Computed values

SnInNi6 (P-6m2), neutral B_i, 24-atom cell, from the pure elements
functional: optB86b-vdW
remark: doubtful: it includes the strain energy of another functional's geometry
formation energy: -0.44 eV

ordered MoS0.5Te1.5 (P-6m2), neutral S_Mo (site 2 of 3), 36-atom cell
functional: rVV10
remark: doubtful: the moment doesn't fit the electron count, so bands are partly filled on this k-mesh
total magnetic moment per cell: 0.596 μB
maximum local spin moment: 0.141 μB

Cu2MoTe4 (I-4), neutral Mo-on-Cu antisite, 35-atom cell
functional: rVV10
total magnetic moment per cell: 1 μB
maximum local spin moment: 0.519 μB

FeRuTe4 (P2/m), neutral V_Ru, 24-atom cell
functional: PBEsol+SOC
remark: doubtful: the moment doesn't fit the electron count, so bands are partly filled on this k-mesh
calculated energy of the lowest unoccupied state relative to the highest occupied state: 0.000 eV

cubic Mg2Si, (311)-oriented surface, 17.2 Å film
functional: HSE12s
calculated smallest valence-to-conduction band gap at the same k-point: 0.293 eV
measured: bulk Mg2Si (fluorite, Fm-3m): smallest direct gap = 2.1 eV (Γ15 to Γ1 transition, from optical spectra)

Ag3ZrSc4 (P4/mmm), neutral V_Zr, 32-atom cell, from the pure elements
functional: DFT (r2SCAN)
formation energy: 2.72 eV

FeCoPd4 (P4/mmm)
functional: DFT (r2SCAN)
net spin moment: 1.10 Bohr magnetons per atom

Hf2Zr3N5 (I4/mmm), (110) surface, 9.1 Å film
functional: HISS
remark: doubtful
vacuum work function: 1.74 eV

In2S3 (Fddd), (010)-oriented surface, 10.7 Å film
functional: HISS
calculated smallest valence-to-conduction band gap at the same k-point: 2.300 eV
measured: bulk In2S3 (β, tetragonal, spinel type, I41/amd): smallest direct gap = 2.03 eV

Ni3InN (Pm-3m), Sc substituting for In, 1 in 8
functional: r2SCAN+SOC
substitution energy: -0.94 eV

Au2TbSi2 (I4/mmm), (100)-oriented surface, 6.4 Å film
functional: DFT (PBEsol)
surface energy: 1.31 J/m2

SrNaAs (F-43m), (110)-oriented surface, 15.1 Å film
functional: hybrid DFT (HSE06)
EA: 2.47 eV